Calculated properties

According to LDA, a rutile cell of 8 TiO$_{2}$ formula units in which tin replaces 1 of the titanium atoms ((101) film clamped to the lattice of MoO2, space group P1, the ideal rutile cell's axes) (remark: not checked against measurements; for one orientation of the dopants; undoped rutile TiO2 comes out much too soft; includes local shifts around the defects) has a site-averaged Ti polar displacement δ$_{a}$ of 0.017 Å, a b component of the average Ti polar displacement of 0.021 Å and a c component of the average Ti polar displacement of 0.004 Å. At the r2SCAN+rVV10 level, the reaction [C4H7O]* + Ru(tmm)(CO)3 → [C4H7O]Ru(tmm)(CO)2* + CO (Ru(tmm)(CO)3 = tricarbonyl(trimethylenemethane)ruthenium) at a full inhibitor layer of butanal (bound by butanal → C4H7O* + H*; 3.8 per nm²) on bare C54-phase TiSi$_{2}$(001) (1.57 nm² cell) (remark: not checked against measurements; the slab has a lower form) shows an energy of the adsorbed products relative to the separated reactants of 0.06 eV and a net reaction energy with reactants and products at infinite separation of 0.99 eV. At the HSE06 on r2SCAN geometries level, an added Y atom in a-Si$_{3}$N$_{4}$ (charge +3, Fermi level at mid-gap, mean over cells' lowest sites) (remark: not checked against measurements; a learned potential made the glass; the guest binds to a flaw of the glass in some cells; the glass settled further in some cells) shows an incorporation energy relative to an isolated Y atom of -4.46 eV. At the r2SCAN+rVV10 level, wurtzite ZnO with indium substituted on 12.5% of cation sites and a compensating cation-vacancy concentration of 6.25% of cation sites (stress-free, one quasi-random Zn39In6O48 cell) (remark: not checked against measurements) shows a kt2 (electromechanical coupling) of 13.0 %. According to r2SCAN+rVV10, an aluminum adatom on copper (100) (remark: this method missed its lab check on metal adatoms) has an adatom adsorption energy E$_{ads}$ (gas-phase atom as zero, negative if bound) of -3.787 eV. According to r2SCAN, an O atom (bonded to 3 In and 1 Zn; to 3 In without the defect; 2.57 Å from the defect) at interstitial H (charge -1; as H on metal; nearest metals In at 1.8 Å, In at 2.0 Å, In at 2.9 Å, In at 2.9 Å and In at 3.0 Å) in amorphous In-Zn-O with In:Zn = 1:1 (remark: such values missed their lab check; a learned potential made the glass; usually not the lowest form at this charge) has a ¹⁷O QCC (C_Q) of 2.15 MHz and an EFG tensor asymmetry of 0.56. At the PBEsol level, LaAlO$_{3}$ perovskite ((111) film at +2% biaxial strain, space group R-3c, pseudocubic axes a ≤ b ≤ c, single domain at 0 K and fixed strain) (remark: not checked against measurements) shows an average static permittivity ⟨ε$_{s}$⟩ of 28.6, a static dielectric constant perpendicular to the film of 30.3, a static κ along the a axis of 28.6, a static ε$_{r}$ along b of 28.6 and an ε$_{c}$(0) of 28.6. According to PBEsol on HSE06 geometries, F$_\text{O}$ in baddeleyite (zirconium(IV) oxide) (charge 0, spin 1/2, on the O site with 3 Zr at a mean 2.09 Å, about C1 symmetry, nucleus: Zr with 6 O at 2.09 to 2.29 Å and 1 F at 2.22 Å, with the most spin) (remark: hardly checked against measurements for such a metal; the orbital term is left out, and may be large; the isotropic part lacks core polarization) has an axial hyperfine parameter b of ⁹¹Zr (defined by A∥ = a + 2b) of -8.58 MHz. According to ωB97M-V//ωB97X-D3(BJ), gaseous SOCl (name: chlorooxosulfur) (remark: not checked against measurements) has a vertical ionization potential of 9.72 eV, an AIE of 9.50 eV and a vertical electron affinity of 1.48 eV. At the optB88-vdW//rev-vdW-DF2 level, CoCl on the (0001) surface of cobalt (remark: the same calculation in rev-vdW-DF2 missed its lab check) shows a formation energy with Co(s), HCl(g) and H$_{2}$(g) as reference states of -0.46 eV. According to r2SCAN+rVV10, one Xe atom in C$_{96}$H$_{54}$ model of a-C:H at 36 at% H (at one cell's bottleneck, in a ring of 21 C atoms, centred 1.62 Å from the nearest atom of the undisturbed glass, closest contact Xe to H 2.14 Å) (remark: not checked against measurements; the glass is a bond-switching model) has a percolation barrier for permeation through the glass, measured from the free gas of 4.22 eV, a diffusion barrier (highest point on the lowest-barrier path through the glass, relative to the lowest-energy site) of 3.05 eV and a ΔZPE (permeation barrier) of 0.02 eV. At the r2SCAN level, an O atom (bonded to 3 Ga; 3.03 Å from the defect) at an O vacancy (charge 0; the missing O was bonded to 1 In and 2 Ga; nearest metals Ga at 1.6 Å, Ga at 1.7 Å, In at 2.2 Å, In at 3.3 Å and Ga at 3.5 Å) in amorphous In-Ga-O with In:Ga = 1:2 (remark: not checked against measurements; a learned potential made the glass; with the core hole its sign may differ) shows an initial-state O 1s core-level binding energy shift relative to the O average in the defect-free film of 0.58 eV and an O 1s binding energy shift in the initial-state approximation, relative to the same atom without the defect of -0.06 eV.